Simulation summary

Calculations on WSeTe in Pnnm with rev-vdW-DF2 yield an E_f of -0.29 eV/atom. Calculations on tin carbide (SnC) in P63mc with r2SCAN meta-GGA yield an E_f of 0.69 eV/atom. With revPBE+D3(BJ), we obtain for lithium gold fluoride (Li2AuF5) in Cmcm (remark: doubtful: it includes the strain energy of another functional's geometry) an E_f of -1.86 eV/atom. With DFT-LDA, we obtain for SnSi3O8 in C2 (remark: doubtful: it includes the strain energy of another functional's geometry) an E_f of -2.65 eV/atom. With SevenNet-0+D3(BJ) (machine-learned potential), we obtain for magnesium zinc hafnium oxide (MgZnHf2O6) in R3 an E_f of -2.99 eV/atom. With r2SCAN meta-GGA, we obtain for barium cadmium phosphide (BaCd2P2) in P-3m1 (remark: doubtful: it includes the strain energy of another functional's geometry) an E_f of -0.74 eV/atom. With DFT-LDA, we obtain for samarium sulfide (Sm2S3) in Pnma an E_f of -2.07 eV/atom. When Sm2S3 (phase not stated) is measured, the formation enthalpy is -1058 kJ/mol (298.15 K). Calculations on tetragonal SnBaF4 with DFT-LDA (remark: doubtful: it includes the strain energy of another functional's geometry) yield an E_f of -3.27 eV/atom. With PET-MAD-S 1.6 (machine-learned potential), we obtain for GaBNP in P3m1 (remark: doubtful: it includes the strain energy of another functional's geometry) an E_f of -0.34 eV/atom. With optB88-vdW, we obtain for Ti2Si4C5 in R-3m (remark: doubtful: it includes the strain energy of another functional's geometry) an E_f of -0.28 eV/atom. With DFT (PBE), we obtain for orthorhombic ZnSiN2 an E_f of -0.78 eV/atom. Calculations on La2WS6 in R-3 with PET-OMAD-S (machine-learned potential) yield an E_f of -1.19 eV/atom.